| formula | space group | functional | remark | highest optical phonon frequency at Γ [cm^-1] |
|---|---|---|---|---|
| LiScAuTl | F-43m | PET-MAD-S 1.6 (machine-learned potential) | without LO-TO splitting | 306 |